Computed values

| Crystal | System | Functional | Remark | O 1s binding energy shift in the initial-state approximation, relative to the O mean in the pristine film [eV] | Initial-state contribution to the O 1s binding energy shift, referenced to the same atom with no defect present [eV] |
|---|---|---|---|---|---|
| amorphous indium gallium oxide with an atomic In:Ga ratio of 1:2 | O atom (bonded to 2 In and 1 Ga; 3.92 Å from the defect) at an O vacancy (charge +2; the missing O was bonded to 2 In and 1 Ga; nearest metals In at 1.6 Å, Ga at 2.6 Å, In at 2.6 Å, Ga at 3.1 Å and Ga at 3.6 Å) | r2SCAN | not checked against measurements; a learned potential made the glass; includes a lasting rearrangement of the glass; without the cell's charged background, about 0.2 eV higher per unit of positive charge; with the core hole its sign may differ | -0.68 | -0.23 |
| amorphous indium zinc oxide with an atomic In:Zn ratio of 1:2 | O atom (bonded to 1 In and 3 Zn; 3.92 Å from the defect) at an O vacancy (charge +2; the missing O was bonded to 2 In and 2 Zn; nearest metals Zn at 2.2 Å, Zn at 2.7 Å, In at 2.8 Å, In at 3.0 Å and Zn at 3.1 Å) | r2SCAN | not checked against measurements; a learned potential made the glass; without the cell's charged background, about 0.2 eV higher per unit of positive charge; with the core hole its sign may differ | -0.12 | -0.13 |
| non-crystalline In–Ga–Zn oxide with [In]:[Ga]:[Zn] = 5:1:3 | O atom (bonded to 2 In and 2 Zn; 1.72 Å from the defect) at interstitial H (charge -1; as a hydroxyl; nearest metals In at 2.3 Å, Zn at 2.5 Å, In at 2.5 Å, In at 2.7 Å and Zn at 3.0 Å) | r2SCAN | not checked against measurements; a learned potential made the glass; metals trap two of the electrons, and in HSE06 such forms are almost never as stable as charge +1; includes a lasting rearrangement of the glass; without the cell's charged background, about 0.2 eV higher per unit of positive charge; with the core hole its sign may differ | -0.02 | 0.00 |
| non-crystalline In–Ga–Zn oxide with [In]:[Ga]:[Zn] = 1:3:2 | O atom (bonded to 2 In and 2 Ga; 3.40 Å from the defect) at interstitial H (charge +1; as a hydroxyl; nearest metals Zn at 2.5 Å, Zn at 2.5 Å, In at 2.6 Å, In at 2.7 Å and In at 2.8 Å) | r2SCAN | not checked against measurements; a learned potential made the glass; without the cell's charged background, about 0.2 eV higher per unit of positive charge; with the core hole its sign may differ | 0.67 | 0.10 |
| non-crystalline In–Ga–Zn oxide with [In]:[Ga]:[Zn] = 1:4:1 | O atom (bonded to 2 Ga and 1 Zn; 3.75 Å from the defect) at interstitial H (charge -1; as a hydroxyl; nearest metals Ga at 2.4 Å, Zn at 2.4 Å, Ga at 2.5 Å, Ga at 2.5 Å and In at 2.8 Å) | r2SCAN | not checked against measurements; a learned potential made the glass; metals trap two of the electrons, and in HSE06 such forms are almost never as stable as charge +1; without the cell's charged background, about 0.2 eV higher per unit of positive charge; with the core hole its sign may differ | -0.26 | -0.19 |
| amorphous In-Ga oxide (In:Ga = 1:1) | O atom (bonded to 1 In and 2 Ga; 2.62 Å from the defect) at interstitial H (charge +1; as a hydroxyl; nearest metals Ga at 2.4 Å, Ga at 2.5 Å, Ga at 2.5 Å, Ga at 2.6 Å and In at 3.2 Å) | r2SCAN | not checked against measurements; a learned potential made the glass; without the cell's charged background, about 0.2 eV higher per unit of positive charge; with the core hole its sign may differ | -0.12 | 0.11 |
| amorphous indium zinc oxide with an atomic In:Zn ratio of 1:3 | O atom (bonded to 2 In and 1 Zn; 3.20 Å from the defect) at an O vacancy (charge +2; the missing O was bonded to 4 Zn; nearest metals Zn at 1.8 Å, Zn at 1.9 Å, Zn at 2.0 Å, Zn at 2.1 Å and Zn at 3.0 Å) | r2SCAN | not checked against measurements; a learned potential made the glass; without the cell's charged background, about 0.2 eV higher per unit of positive charge; with the core hole its sign may differ | -0.04 | 0.08 |
| amorphous gallium zinc oxide with an atomic Ga:Zn ratio of 1:1 | O atom (bonded to 2 Ga and 1 Zn; 3.42 Å from the defect) at interstitial H (charge -1; as H on metal; nearest metals Ga at 1.5 Å, Zn at 2.8 Å, Zn at 2.9 Å, Ga at 3.1 Å and Ga at 3.2 Å) | r2SCAN | not checked against measurements; a learned potential made the glass; usually not the lowest form at this charge; without the cell's charged background, about 0.2 eV higher per unit of positive charge; with the core hole its sign may differ | -0.03 | 0.00 |
| a-Ga2O3 | O atom (bonded to 3 Ga; 2.71 Å from the defect) at interstitial H (charge +1; as a hydroxyl; nearest metals Ga at 2.4 Å, Ga at 2.4 Å, Ga at 2.8 Å, Ga at 3.0 Å and Ga at 3.3 Å) | r2SCAN | not checked against measurements; a learned potential made the glass; without the cell's charged background, about 0.2 eV higher per unit of positive charge; with the core hole its sign may differ | -0.17 | 0.10 |
| a-In2O3 | O atom (bonded to 3 In; 3.55 Å from the defect) at interstitial H (charge +1; as a hydroxyl; nearest metals In at 2.6 Å, In at 2.7 Å, In at 3.1 Å, In at 3.3 Å and In at 3.4 Å) | r2SCAN | not checked against measurements; a learned potential made the glass; includes a lasting rearrangement of the glass; without the cell's charged background, about 0.2 eV higher per unit of positive charge; with the core hole its sign may differ | -0.11 | -0.08 |
| amorphous indium gallium oxide with an atomic In:Ga ratio of 1:5 | O atom (bonded to 1 In and 2 Ga; 2.26 Å from the defect) at interstitial H (charge -1; as a hydroxyl; nearest metals Ga at 2.6 Å, Ga at 2.7 Å, Ga at 2.8 Å, Ga at 2.9 Å and Ga at 3.0 Å) | r2SCAN | not checked against measurements; a learned potential made the glass; metals trap two of the electrons, and in HSE06 such forms are almost never as stable as charge +1; includes a lasting rearrangement of the glass; without the cell's charged background, about 0.2 eV higher per unit of positive charge; with the core hole its sign may differ | 0.21 | 0.05 |
| amorphous In-Ga-Zn oxide (In:Ga:Zn = 4:1:1) | O atom (bonded to 2 In and 1 Ga; 3.72 Å from the defect) at an O vacancy (charge 0; the missing O was bonded to 4 In; nearest metals In at 1.8 Å, In at 2.0 Å, In at 2.4 Å, In at 2.7 Å and In at 3.6 Å) | r2SCAN | not checked against measurements; a learned potential made the glass; it may ionize in a larger cell; with the core hole its sign may differ | 0.12 | -0.30 |
| non-crystalline In–Ga–Zn oxide with [In]:[Ga]:[Zn] = 3:2:1 | O atom (bonded to 2 In, 1 Ga and 1 Zn; 3.18 Å from the defect) at an O vacancy with one H 6.8 Å away (charge +1; as H on metal; the missing O was bonded to 2 In, 1 Ga and 1 Zn; the metals nearest to the vacant site are Zn at 1.9 Å, In at 1.9 Å, Ga at 2.3 Å, In at 2.5 Å and In at 3.4 Å) | r2SCAN | not checked against measurements; a learned potential made the glass; includes a lasting rearrangement of the glass; without the cell's charged background, about 0.2 eV higher per unit of positive charge; with the core hole its sign may differ | -0.03 | -0.02 |
| non-crystalline In–Ga–Zn oxide with [In]:[Ga]:[Zn] = 5:1:6 | O atom (bonded to 1 In and 3 Zn; 3.86 Å from the defect) at an O vacancy with one H 2.7 Å away (charge -1; as H on metal; the missing O was bonded to 1 In and 3 Zn; the metals nearest to the vacant site are Zn at 1.6 Å, Zn at 1.8 Å, In at 2.0 Å, Zn at 2.2 Å and Zn at 3.1 Å) | r2SCAN | not checked against measurements; a learned potential made the glass; it may ionize in a larger cell; metals trap two of the electrons, and in HSE06 such forms are almost never as stable as charge +1; without the cell's charged background, about 0.2 eV higher per unit of positive charge; with the core hole its sign may differ | -0.02 | -0.10 |
| amorphous indium gallium oxide with an atomic In:Ga ratio of 2:1 | O atom (bonded to 3 In and 1 Ga; 3.55 Å from the defect) at an O vacancy (charge 0; the missing O was bonded to 2 In and 1 Ga; nearest metals Ga at 1.6 Å, In at 1.9 Å, In at 2.6 Å, Ga at 3.1 Å and In at 3.6 Å) | r2SCAN | not checked against measurements; a learned potential made the glass; with the core hole its sign may differ | -0.16 | 0.05 |
| amorphous In-Zn oxide (In:Zn = 1:5) | O atom (bonded to 1 In and 3 Zn; 4.00 Å from the defect) at interstitial H (charge -1; as a hydroxyl; nearest metals Zn at 2.3 Å, Zn at 2.5 Å, Zn at 2.5 Å, Zn at 2.5 Å and In at 2.8 Å) | r2SCAN | not checked against measurements; a learned potential made the glass; it may ionize in a larger cell; metals trap two of the electrons, and in HSE06 such forms are almost never as stable as charge +1; includes a lasting rearrangement of the glass; without the cell's charged background, about 0.2 eV higher per unit of positive charge; with the core hole its sign may differ | -0.43 | -0.12 |
| amorphous In-Ga-Zn oxide (In:Ga:Zn = 1:1:2) | O atom (bonded to 1 In and 2 Zn; 3.54 Å from the defect) at interstitial H (charge -1; as a hydroxyl; nearest metals Ga at 2.3 Å, Zn at 2.5 Å, Ga at 2.5 Å, Ga at 2.8 Å and Zn at 3.0 Å) | r2SCAN | not checked against measurements; a learned potential made the glass; metals trap two of the electrons, and in HSE06 such forms are almost never as stable as charge +1; includes a lasting rearrangement of the glass; without the cell's charged background, about 0.2 eV higher per unit of positive charge; with the core hole its sign may differ | -0.78 | -0.17 |
| non-crystalline In–Ga–Zn oxide with [In]:[Ga]:[Zn] = 2:1:3 | O atom (bonded to 2 In and 1 Zn; 3.69 Å from the defect) at interstitial H (charge -1; as a hydroxyl; nearest metals Ga at 2.3 Å, Zn at 2.6 Å, Ga at 2.6 Å, In at 2.8 Å and In at 2.8 Å) | r2SCAN | not checked against measurements; a learned potential made the glass; metals trap two of the electrons, and in HSE06 such forms are almost never as stable as charge +1; includes a lasting rearrangement of the glass; without the cell's charged background, about 0.2 eV higher per unit of positive charge; with the core hole its sign may differ | -0.61 | -0.10 |
| a-InGaZnO4 obtained at a quenching rate of 3 K ps⁻¹ | O atom (bonded to 1 In, 2 Ga and 1 Zn; 2.59 Å from the defect) at an O vacancy holding one H (charge -1; as H on metal; the missing O was bonded to 2 Ga and 2 Zn; nearest metals Ga at 1.6 Å, Zn at 1.7 Å, Zn at 2.0 Å, Ga at 2.5 Å and Zn at 3.4 Å) | r2SCAN | not checked against measurements; a learned potential made the glass; it may ionize in a larger cell; metals trap two of the electrons, and in HSE06 such forms are almost never as stable as charge +1; without the cell's charged background, about 0.2 eV higher per unit of positive charge; with the core hole its sign may differ | 0.23 | 0.21 |
| amorphous In-Zn oxide (In:Zn = 1:1) | O atom (bonded to 1 In and 3 Zn; 3.14 Å from the defect) at an O vacancy with one H 3.6 Å away (charge -1; as H on metal; the missing O was bonded to 1 In and 3 Zn; the metals nearest to the vacant site are In at 2.0 Å, Zn at 2.1 Å, In at 2.4 Å, In at 2.6 Å and Zn at 3.1 Å) | r2SCAN | not checked against measurements; a learned potential made the glass; it may ionize in a larger cell; metals trap two of the electrons, and in HSE06 such forms are almost never as stable as charge +1; without the cell's charged background, about 0.2 eV higher per unit of positive charge; with the core hole its sign may differ | -0.30 | 0.00 |
| amorphous gallium zinc oxide with an atomic Ga:Zn ratio of 5:1 | O atom (bonded to 3 Ga; 2.39 Å from the defect) at interstitial H (charge +1; as a hydroxyl; nearest metals Ga at 2.4 Å, Ga at 2.5 Å, Ga at 2.9 Å, Ga at 3.0 Å and Ga at 3.0 Å) | r2SCAN | not checked against measurements; a learned potential made the glass; without the cell's charged background, about 0.2 eV higher per unit of positive charge; with the core hole its sign may differ | -0.11 | 0.16 |
| amorphous indium gallium oxide with an atomic In:Ga ratio of 3:1 | O atom (bonded to 2 In and 1 Ga; 2.56 Å from the defect) at interstitial H (charge -1; as H on metal; nearest metals In at 1.8 Å, In at 2.0 Å, Ga at 2.9 Å, In at 3.1 Å and In at 3.3 Å) | r2SCAN | not checked against measurements; a learned potential made the glass; usually not the lowest form at this charge; without the cell's charged background, about 0.2 eV higher per unit of positive charge; with the core hole its sign may differ | -0.15 | -0.35 |
| amorphous indium zinc oxide with an atomic In:Zn ratio of 2:1 | O atom (bonded to 4 In; 3.02 Å from the defect) at an O vacancy (charge +2; the missing O was bonded to 3 In and 1 Zn; nearest metals In at 2.3 Å, In at 2.3 Å, In at 2.6 Å, Zn at 2.7 Å and In at 3.3 Å) | r2SCAN | not checked against measurements; a learned potential made the glass; includes a lasting rearrangement of the glass; without the cell's charged background, about 0.2 eV higher per unit of positive charge; with the core hole its sign may differ | -0.02 | 0.20 |
| amorphous gallium zinc oxide with an atomic Ga:Zn ratio of 1:5 | O atom (bonded to 2 Ga and 2 Zn; to 2 Ga and 1 Zn without the defect; 3.11 Å from the defect) at interstitial H (charge +1; as a hydroxyl; nearest metals Zn at 2.5 Å, Zn at 2.5 Å, Ga at 2.7 Å, Zn at 2.9 Å and Zn at 3.3 Å) | r2SCAN | not checked against measurements; a learned potential made the glass; without the cell's charged background, about 0.2 eV higher per unit of positive charge; with the core hole its sign may differ | 0.33 | 0.42 |